Computed values

formula & symmetry & case & theory & result \\
\hline
FeCo$_2$Ni & #156 & neutral vacancy on the Ni sublattice, 36-site supercell & DFT (PBEsol) & electronic DOS in a window of about ±0.4 eV centered on the Fermi energy 1.099 states/eV per atom; degree of spin polarisation around E$_F$ -36.99 %; net magnetic moment of the simulation cell (spin only) 55.72 μ_B; highest spin moment of any atom 2.352 μ_B \\
Ag$_5$CuSn$_2$ & #6 & Cd at the Sn position (site 4 of 4), dopant: Cd, 12.5% & DFT (PBEsol) & electronic DOS in a window of about ±0.4 eV centered on the Fermi energy 0.277 states/eV per atom \\
Si4GeC3 & P-43m & N substituting for Ge, 12.5% N & PBE+D3(BJ) & electronic DOS in a window of about ±0.4 eV centered on the Fermi energy 0.057 states/eV per atom \\
Pt4GeSi & C2/m & Ga substituting for Si, 1 in 4 & revPBE & electronic DOS in a window of about ±0.4 eV centered on the Fermi energy 0.291 states/eV per atom \\
CrB-type tantalum monoboride & - & - & DFT (PBEsol) & electronic DOS in a window of about ±0.4 eV centered on the Fermi energy 0.205 states/eV per atom \\
Mg2AgZn & Fm-3m & Cd substituting for Ag, 1 in 8 & DFT (PBE) & electronic DOS in a window of about ±0.4 eV centered on the Fermi energy 0.307 states/eV per atom \\
HfS3SeTa & P3m1 & - & DFT (LDA) & electronic DOS in a window of about ±0.4 eV centered on the Fermi energy 0.322 states/eV per atom \\
MnW$_3$Co$_2$Ni$_2$ & #42 & - & DFT (LDA) & electronic DOS in a window of about ±0.4 eV centered on the Fermi energy 0.957 states/eV per atom; excess enthalpy over a mechanical mixture of Pmmm Mn$_2$CoNi and Pmmm W$_2$CoNi -10.51 meV atom⁻¹ \\